DFT-r2SCAN gives ScHf4Zr4 in I4/mmm a CIELAB lightness L* of 78, a color coordinate a* of 2, a b* coordinate in CIELAB colour space of 4 and a chroma (C*_ab) of 5.

DFT-r2SCAN gives MgZr3Pd12 in #123 a CIELAB lightness L* of 84, a color coordinate a* of -3, a b* coordinate in CIELAB colour space of 0.00 and a chroma (C*_ab) of 3.

DFT-r2SCAN gives Zr3AuC2 in P63/mmc a CIELAB lightness L* of 73, a color coordinate a* of 2, a b* coordinate in CIELAB colour space of 1 and a chroma (C*_ab) of 2.

DFT-r2SCAN gives ZrIr2Zn in #123 a CIELAB lightness L* of 79, a color coordinate a* of 1, a b* coordinate in CIELAB colour space of 1 and a chroma (C*_ab) of 1.

DFT-r2SCAN predicts that CaSc2Ag3 in #123 has a CIELAB lightness L* of 71, a color coordinate a* of 4, a b* coordinate in CIELAB colour space of 1 and a chroma (C*_ab) of 4.

DFT-r2SCAN gives SrRuIrSi2 in #119 a CIELAB lightness L* of 72, a color coordinate a* of -1, a b* coordinate in CIELAB colour space of 9 and a chroma (C*_ab) of 9.

DFT-r2SCAN predicts that Sr2Pd5As2 in #123 has a CIELAB lightness L* of 71, a color coordinate a* of -2, a b* coordinate in CIELAB colour space of -3 and a chroma (C*_ab) of 4.

DFT-r2SCAN predicts that PaSi2 in P6/mmm has a CIELAB lightness L* of 74, a color coordinate a* of 2, a b* coordinate in CIELAB colour space of 1 and a chroma (C*_ab) of 3.

DFT-r2SCAN predicts that SrCuSn3 in #63 has a CIELAB lightness L* of 82, a color coordinate a* of -1, a b* coordinate in CIELAB colour space of 6 and a chroma (C*_ab) of 6.

DFT-r2SCAN gives YPd2Zn10 in #69 a CIELAB lightness L* of 83, a color coordinate a* of 4, a b* coordinate in CIELAB colour space of 7 and a chroma (C*_ab) of 8.

DFT-r2SCAN predicts that MnCo2CuN in #123 has a CIELAB lightness L* of 74, a color coordinate a* of 3, a b* coordinate in CIELAB colour space of 0.00 and a chroma (C*_ab) of 3.

DFT-r2SCAN gives FeIr3 in #139 a CIELAB lightness L* of 86, a color coordinate a* of -1, a b* coordinate in CIELAB colour space of -2 and a chroma (C*_ab) of 2.